{"compound": "reduced-density amorphous InGaZnO4 (ρ = 4.75 g cm⁻³)", "system": "Ga atom (bonded to 4 O; 3.53 Å from the defect) at an O vacancy (charge 0; the missing O was bonded to 2 In, 1 Ga and 1 Zn; nearest metals Ga at 2.0 Å, Zn at 2.5 Å, In at 2.6 Å, In at 2.9 Å and Zn at 3.3 Å)", "method": "DFT-r2SCAN", "remark": "such values missed their lab check; a learned potential made the glass", "quadrupole coupling C_Q of ⁷¹Ga [MHz]": 16.8, "field-gradient asymmetry η": 0.40}
{"compound": "amorphous In-Ga-Zn-O (In:Ga:Zn = 2:1:1)", "system": "Ga atom (bonded to 4 O; to 5 O without the defect; 2.47 Å from the defect) at interstitial H (charge +1; as a hydroxyl; nearest metals Zn at 2.4 Å, Ga at 2.5 Å, In at 2.7 Å, Zn at 2.8 Å and Ga at 3.1 Å)", "method": "LAK on r2SCAN geometries", "remark": "such values missed their lab check; a learned potential made the glass; the sign means little, as η is near 1", "quadrupole coupling C_Q of ⁷¹Ga [MHz]": 18.3}
{"compound": "amorphous In-Ga-Zn-O (In:Ga:Zn = 1:3:2)", "system": "Ga atom (bonded to 5 O at 1.85 to 2.19 Å), non-defective cell, melt-quench realization 1", "method": "HSE06 on r2SCAN geometries", "remark": "such values missed their lab check; a learned potential made the glass", "quadrupole coupling C_Q of ⁷¹Ga [MHz]": -15.0}
{"compound": "amorphous Ga2O3", "system": "Ga atom (with a share of the trapped electrons; neighbours O at 1.93, 1.96 and 2.09 Å; nearest metal Ga at 2.57 Å; 3.83 Å from the defect) at an O vacancy holding one H (charge -1; as H on metal; the missing O was bonded to 3 Ga; nearest metals Ga at 1.8 Å, Ga at 1.9 Å, Ga at 2.4 Å, Ga at 3.3 Å and Ga at 3.6 Å)", "method": "LAK on r2SCAN geometries", "remark": "such values missed their lab check; a learned potential made the glass; metals trap two of the electrons, and in HSE06 such forms are almost never as stable as charge +1", "quadrupole coupling C_Q of ⁷¹Ga [MHz]": -31.5, "field-gradient asymmetry η": 0.54}
{"compound": "amorphous In-Ga-Zn-O (In:Ga:Zn = 1:1:4)", "system": "Ga atom (bonded to 4 O; 2.99 Å from the defect) at interstitial H (charge -1; as H on metal; nearest metals Zn at 1.7 Å, Zn at 1.7 Å, In at 2.8 Å, Ga at 3.0 Å and Zn at 3.4 Å)", "method": "LAK on r2SCAN geometries", "remark": "such values missed their lab check; a learned potential made the glass; usually not the lowest form at this charge; the sign means little, as η is near 1", "quadrupole coupling C_Q of ⁷¹Ga [MHz]": -6.1}
{"compound": "amorphous In-Ga oxide (In:Ga = 1:1)", "system": "Ga atom (bonded to 6 O; 3.76 Å from the defect) at an O vacancy (charge 0; the missing O was bonded to 4 In; nearest metals In at 1.7 Å, In at 2.1 Å, In at 2.5 Å, In at 2.6 Å and Ga at 3.8 Å)", "method": "HSE06 on r2SCAN geometries", "remark": "such values missed their lab check; a learned potential made the glass; includes a lasting rearrangement of the glass", "quadrupole coupling C_Q of ⁷¹Ga [MHz]": 15.4}
{"compound": "amorphous In-Ga-Zn-O (In:Ga:Zn = 4:2:3)", "system": "Ga atom (neighbours O at 1.85, 1.85 and 1.89 Å; H at 1.60 Å; nearest metal Zn at 2.89 Å; 1.6 Å from the defect) at interstitial H (charge -1; as H on metal; nearest metals Ga at 1.6 Å, Zn at 2.0 Å, In at 2.7 Å, Zn at 3.0 Å and Zn at 3.3 Å)", "method": "LAK on r2SCAN geometries", "remark": "such values missed their lab check; a learned potential made the glass; usually not the lowest form at this charge; the sign means little, as η is near 1", "quadrupole coupling C_Q of ⁷¹Ga [MHz]": 26.6, "field-gradient asymmetry η": 0.92}
{"compound": "amorphous In-Ga-O with In:Ga = 1:5", "system": "Ga atom (bonded to 5 O at 1.85 to 2.08 Å), non-defective cell, melt-quench realization 2", "method": "LAK on r2SCAN geometries", "remark": "such values missed their lab check; a learned potential made the glass", "quadrupole coupling C_Q of ⁷¹Ga [MHz]": -12.6}